zinc-blende aluminum arsenide (F$\bar{4}$3m), Ge on the As site (Ge$_{As}$), 1E20 defects/cc, defect charge -1, free-carrier scattering off
functional: PBEsol (partly with r²SCAN force constants) + T-matrix and Boltzmann transport
remark: the same calculation in r2SCAN missed its lab check on dopants that give free carriers; the defect's scattering is probably a little low; the change in the bonds probably reaches beyond the atoms calculated
lattice thermal conductivity at 300 K with defect scattering from force-constant changes only: 59.6 W/(m K)

amorphous InGaZnO4, Zn atom (bonded to 4 O and 1 H; to 5 O without the defect; 1.68 Å from the defect) at interstitial H (charge -1; as H on metal; nearest metals Zn at 1.6 Å, Zn at 1.7 Å, In at 3.2 Å, In at 3.2 Å and Ga at 3.3 Å)
functional: HSE06 on r²SCAN geometries
remark: such values missed their lab check; a learned potential made the glass; usually not the lowest form at this charge
⁶⁷Zn quadrupole coupling C_Q (eQV_zz/h): 17.3 MHz

BN (F-43m), Y on B's site
functional: HSE
remark: not converged with the cell's size
emission FWHM at 300 K for electron capture in charge state +1: 0.61 eV

OH-terminated SiO$_2$(101) (α-cristobalite, single silanols, 4.9 OH nm⁻²), etch step (*O)2ZrF2 + HF(g) + H2O(g) → (*O)ZrF3···*OH + H2O(g) (HF adding across the Zr-O back bond, with H2O as the proton's relay; once the site has reacted with 1 HF; Zr in place of the reacting Si atom; the site also has a dative bond to *OH), simulation cell of 1.63 nm²
functional: r²SCAN+rVV10
remark: this method missed its lab check on barriers
TS energy relative to isolated reactants: -1.66 eV

calcium fluoride (Fm$\bar{3}$m), Al on the Ca site (Al$_{Ca}$), μ$_i$ = μ$_i$(pure element) for every species
functional: rev-vdW-DF2 with HSE06 band edges
remark: not checked against measurements
ΔH$_f$ (E$_F$ = E$_{VBM}$ + E$_g$/2): 2.24 eV
favoured charge state with the Fermi energy at the middle of the band gap: 1 e

t-ZrO$_2$ (P42/nmc), epitaxial constraint: polar phase (111), biaxial strain +1%, orientation chosen by lowest energy for this phase
functional: r²SCAN
remark: not checked against measurements
theoretical energy gap: 4.59 eV

formation of IrH$_2$(OH)(CO)$_3$ from IrH(CO)$_3$ and H$_2$O by gas-phase oxidative addition
functional: PW6B95-D3(BJ)//ωB97X-D3(BJ)
remark: the same calculation in ωB97M-V missed its lab check on activation energies
H(TS) − H(separated reactants) at 298 K on the singlet (S = 0) surface: 146.1 kJ mol⁻¹

W(110), with half a layer of O in threefold hollows (2×1), reaction BuSH → SBu* + H* (by S-H scission, on the surface's metal atoms; BuSH = butanethiol), 1.13 nm² cell, gas at 10 Pa
functional: transition-state theory on rev-vdW-DF2//r²SCAN+rVV10
remark: this method missed its lab check on sticking probabilities
log10 of net reaction events per site per second at 150 °C, disregarding competing reactions: 4.4
log10 of net reaction events per site per second at 250 °C, disregarding competing reactions: 4.4
log10 of net reaction events per site per second at 350 °C, disregarding competing reactions: 4.3
log10 of net reaction events per site per second at 450 °C, disregarding competing reactions: 4.3

P42/nmc-phase Hf$_{0.5}$Zr$_{0.5}$O$_2$ whose cation sites are 12.5% V and whose anion sites are 6.25% N, stress-free, Hf$_{14}$Zr$_{14}$V$_4$O$_{60}$N$_4$ SQS supercell, one configuration
functional: HSE
remark: not checked against measurements; the tetragonal cell is distorted, and is tetragonal only on average
min(a$_{pc}$, b$_{pc}$, c$_{pc}$): 5.047 angstrom
intermediate pseudocubic lattice parameter: 5.054 angstrom
longest edge of the pseudocubic cell: 5.253 angstrom

surface reaction cyclo[C(CH(CH$_3$)$_2$)CH$_2$CH$_2$C(CH$_3$)CHCH](a) → cyclo[C(CH(CH$_3$)$_2$)CHCH$_2$C(CH$_3$)CHCH](a) + H(a) on the Ru(0001) facet
functional: optB88-vdW//rev-vdW-DF2
remark: not checked against measurements
ΔE$_r$ (each adsorbed species calculated separately): -0.78 eV

Σ3 (111) symmetric tilt boundary with [1$\bar{1}$0] tilt axis in face-centered cubic aluminum
functional: r²SCAN
remark: this method missed its lab check; sensitive to the k-points
grain boundary energy per unit area: 0.067 J m-2
excess volume per unit area: 0.02 angstrom

a free-standing (100) film of 6 cation layers cut from antipolar orthorhombic (Pbca) Hf0.5Zr0.5O2, indexed on a 10.0 × 5.2 × 5.1 Å cell, Hf and Zr in alternate planes, with 1 × (O replaced by 2 F) on each face per 27 Å² cell
functional: HSE06 on r²SCAN+rVV10 geometries
remark: this method missed its lab check; the k-mesh can miss a band edge
ionization energy from the bulk VBM averaged over both surfaces: 9.86 eV

an O vacancy near the interface of SiO2 on 4H-SiC(11-20), 0.0 Å into the amorphous SiO2 from interface 1, total charge 0, reaction: Si-Si + H2 → Si-H + H-Si
functional: HISS
remark: one path at one site in one model; may include a change elsewhere in the stack; not checked against measurements
backward barrier: 2.11 eV

P_Se in free-standing monolayer penta-PdSe$_2$
functional: dielectric-dependent range-separated hybrid r²SCAN
remark: such values missed their lab check
(+1/0) CTL above the VBM: 0.49 eV
(+1/0) CTL below the CBM: 2.31 eV
ε(+1/0) − E$_{vac}$: -5.81 eV
(0/-1) CTL above the VBM: 1.91 eV
(0/-1) CTL below the CBM: 0.89 eV
ε(0/-1) − E$_{vac}$: -4.39 eV

wurtzite gallium nitride, H–P complex (H$_{i}$–P$_{N}$), defect charge -1, Cs point symmetry
functional: r²SCAN
defect bond length d_H-Ga (shortest): 1.635 angstrom
net μ$_{spin}$: 0 Bohr magnetons

glassy HfF$_4$, reaction HfI2* + F* + SiI4(g) → HfI3* + SiFI3(g) at a top Hf atom (originally bonded to 6 F), surface area of 1.39 nm² per cell
functional: r²SCAN+rVV10
remark: not checked against measurements; a state may be metastable; one site of one small amorphous model
reaction energy ΔE for taking up the ligand: 0.06 eV

rhodium aluminide (Pm$\bar{3}$m), freestanding 2.95-nm-thick (110)-oriented thin film, thickness 14 ML, temperature 300 K, current direction [001]
functional: PBEsol on rescaled r²SCAN geometries
remark: not checked against measurements
ballistic electrical conductance per unit transverse length: 19.2 G₀/nm
area-normalized ballistic conductance: 0.505 ×10¹⁵ S/m²
ballistic conductance per unit area normalised by its bulk value: 1.05
σ/σ$_{bulk}$ (same constant τ): 0.902

gas-phase dissociation Hmmp → mmp + H, parent molecule: 1-methoxy-2-methyl-2-propanol, mmp: 1-methoxy-2-methyl-2-propoxyl radical
functional: CCSD(T)//ωB97X-D3(BJ)
remark: not checked against measurements
bond dissociation energy (BDE) at 0 K: 4.57 eV

reaction RhCl3* → RhCl2* + Cl* on Si-terminated MnP-type RhSi(011) (axes b < a < c) precovered with 3.8 N(CH3)2 per nm², in-plane cell area 1.58 nm²
functional: harmonic transition-state theory on RPBE//rev-vdW-DF2
remark: the layer rearranges into a higher form than its reference, and a lower one may exist; an adsorbed state may be short-lived; it may split as it lands; may be too fast, as any rise to the separated fragments isn't counted
log10(k$_f$/s⁻¹) at 200 °C: 8.9
log10(k$_f$/s⁻¹) at 300 °C: 9.6
log10(k$_f$/s⁻¹) at 400 °C: 10.0

bare Rh(111) surface, C atom (bonded to 3 H and N; one of 9 alike) of intact adsorbed Ta(NMe2)5, θ = 1.01 nm⁻²
functional: r²SCAN+rVV10
remark: at best metastable, as a reacted form is lower
distance from C to its nearest bonded H neighbour: 1.09 angstrom
C-H bond length (max): 1.10 angstrom
r(C-N): 1.46 angstrom
Δz above the uppermost heavy atom of the adsorbate-free surface: 4.8 angstrom

gas-phase ion-pair formation e⁻ + Ir(acac)(cod) → Ir(cod)⁺ + acac⁻ + e⁻, acac: acetylacetonato, cod: 1,5-cyclooctadiene
functional: r²SCAN-D4//ωB97X-D3(BJ)
remark: not checked against measurements
thermochemical onset at 0 K: 8.25 eV

bare TiN(100) versus hydroxylated monoclinic ZrO2(-111), with 4.5 bridging OH per nm², initial uptake of tetrakis(dimethylamido)zirconium after the inhibitor (dimethylamino)trimethylsilane (100 Pa; a full layer wherever it stays), precursor pressure at the surface 10 Pa
functional: transition-state theory on optB88-vdW//r²SCAN+rVV10 (no better than guessing on published processes)
remark: r2SCAN+rVV10 missed its lab check on sticking probabilities; first steps on ideal surfaces, not a film's selectivity; this approach missed its lab check on selectivity
lg of the uptake rate on TiN(100) relative to that on ZrO$_2$, at 150 °C: 45.3

adsorbate-free (111) surface of CoSi$_2$ with Si/Co/Si as its top three atomic layers, O atom (in OS; bonded to S, and to Si of the surface) of reacted SOCl2 (split into OS (on Co and Si) and 2 × Cl (on Co and Si)), θ = 0.91 nm⁻²
functional: r²SCAN+rVV10
remark: other products may be lower
r(O-S): 1.68 angstrom
adsorbate–surface O–Si bond length: 1.72 angstrom
Δz above the uppermost heavy atom of the adsorbate-free surface: 1.6 angstrom

(110) surface of silicon with every outermost atom terminated by a single hydrogen atom, etch step (*Si)(*SiH)2Si(OH) + H2O(g) → (*SiH)2Si(OH)2 + *SiH (H2O breaking the Si-Si back bond), simulation cell of 1.25 nm²
functional: transition-state theory on rev-vdW-DF2//r²SCAN+rVV10
remark: r2SCAN+rVV10 missed its lab check on barriers
common logarithm of the rate in s⁻¹ per empty site for crossing the barrier from the gas at 1 Torr and 25 °C: -16.1
common logarithm of the rate in s⁻¹ per empty site for crossing the barrier from the gas at 1 Torr and 250 °C: -8.0
common logarithm of the rate in s⁻¹ per empty site for crossing the barrier from the gas at 1 Torr and 600 °C: -3.7
log base 10 of the per-second reaction rate constant of the adsorbed species at 25 °C: -11.8
log base 10 of the per-second reaction rate constant of the adsorbed species at 250 °C: -1.6
log base 10 of the per-second reaction rate constant of the adsorbed species at 600 °C: 3.8

niobium (Im$\bar{3}$m), substitutional Ti (Ti$_{Nb}$)
functional: optB86b-vdW on r²SCAN geometries
remark: not checked against measurements
dissolution energy of Ti, referenced to bulk Ti: 0.07 eV

bixbyite indium oxide (Ia$\bar{3}$), C–Al complex (C$_{O}$–Al$_{In}$), charge +2, C1 symmetry, local vibrational mode: the 4th highest of 7
functional: r²SCAN
remark: its lab check passed, but had no case like this; the structure may be metastable in r2SCAN
mode frequency (harmonic): 751 cm^-1

CHNH/Co(0001) adsorption system
functional: RPBE//rev-vdW-DF2
remark: the same calculation in rev-vdW-DF2 missed its lab check
formation energy w.r.t. CH$_4$(g) + NH$_3$(g) + H$_2$(g): 2.11 eV

gas-phase dissociation Hdmpd → (CH3)2CCHCCH2 + CH3, parent molecule: 2,4-dimethyl-1,3-pentadiene
functional: PBE0-D3(BJ)//ωB97X-D3(BJ)
remark: not checked against measurements
bond dissociation energy (BDE) at 0 K: 3.51 eV

the aqueous cleavage of the Si-N bond of Si(OH)3-NHSiH3 (a cluster model of silicon nitride) by water (helped by H3PO4), 3 further explicit waters, etchant at 1 mol/L, associative path
functional: LC-ωPBE-D3(BJ)/SMD//B3LYP-D4
remark: this method missed its lab check; in ωB97M-V/SMD it lies below a neighboring minimum, so is no barrier from that side
relative free energy of the second transition structure (H transfer) at 25 °C, with the sum of the isolated reactants set to zero: 18.8 kJ mol⁻¹

*Si$_2$H$_6$ → *SiH$_3$SiH$_2$ + *H on the Co/Si-terminated CoSi(100) facet
functional: harmonic transition-state theory on RPBE//rev-vdW-DF2
remark: the barrier may be too low, as DFT didn't follow the whole path; it probably has a faster way to split
log10(k$_f$/s⁻¹) at 200 °C: 10.9
log10(k$_f$/s⁻¹) at 300 °C: 11.3
log10(k$_f$/s⁻¹) at 400 °C: 11.5
log10 of the backward rate constant in site⁻¹ s⁻¹ at 300 °C and unit coverages: 8.1
log10 of the probability of reaction per surface impingement from the gas at 300 °C: 0.0

amorphous In-Zn oxide (In:Zn = 1:2), Zn atom (bonded to 4 O; 2.51 Å from the defect) at interstitial H (charge +1; as a hydroxyl; nearest metals Zn at 2.5 Å, Zn at 2.6 Å, In at 2.6 Å, In at 2.6 Å and Zn at 2.8 Å)
functional: HSE06 on r²SCAN geometries
remark: such values missed their lab check; a learned potential made the glass
⁶⁷Zn quadrupole coupling C_Q (eQV_zz/h): 29.1 MHz

the asymmetric 51.7° grain boundary (6 -8 5)/(2 0 -1) (Σ25) in fcc Cu
functional: r²SCAN
excess volume per unit area: 0.22 angstrom
minimum Cu–Cu separation: 2.32 angstrom